Task: estimate the PBEsol + transition-state theory with r2SCAN vibrations result for calcium monosilicide in Cmcm, no. 63 (stoichiometric crystal) (remark: the same calculation in r2SCAN missed its lab check on diffusion in compounds; a lower path may exist).
Answer: activation energy for net-transport (not tracer) diffusion of Ca along the b axis at 300 °C 2.78 eV, log10 of the mass-transport (non-tracer) diffusion coefficient of Ca along the b axis in cm²/s at 100 °C -38.2, log10 of the mass-transport (non-tracer) diffusion coefficient of Ca along the b axis in cm²/s at 300 °C -25.0 and log10 of the mass-transport (non-tracer) diffusion coefficient of Ca along the b axis in cm²/s at 400 °C -21.4